Calculated properties

* polar orthorhombic ZrO$_{2}$ (space group 29) with cation-site Sr at 6.25% and compensating O vacancies on 3.12% of the O sublattice, clamped to the polar phase's (001) plane at -2% biaxial strain, in its own lowest orientation, one quasi-random Zr30Sr2O62 cell: r2SCAN+rVV10 mean net Bader charge of Sr 1.60 e, mean net Bader charge of Zr 2.68 e, mean net Bader charge of O -1.35 e